Calculated properties

Q: What does r2SCAN+rVV10 give for C16H32N2O9 in C2, no. 5?
A: The C44 is 10.3 GPa, the C55 is 11.1 GPa, the C66 is 12.9 GPa, the C15 is -6.8 GPa, the C25 is 1.8 GPa and the C35 is 2.8 GPa.

Task: estimate the r2SCAN+rVV10 result for C16H20Cl2FeMnN6O2 in P-1.
Answer: C11 24.6 GPa, C12 5.4 GPa, C13 9.6 GPa, C22 32.9 GPa, C23 13.1 GPa and C33 30.3 GPa

Task: estimate the r2SCAN result for Ag2SnSiS4 in Pmn2_1, no. 31.
Answer: C44 4.5 GPa, C55 15.7 GPa and C66 10.8 GPa

Q: What does r2SCAN+U give for CuFe2(AsO4)2(OH)2 in P-1, no. 2?
A: The C45 is 5.9 GPa, the C46 is 3.9 GPa and the C56 is 2.6 GPa.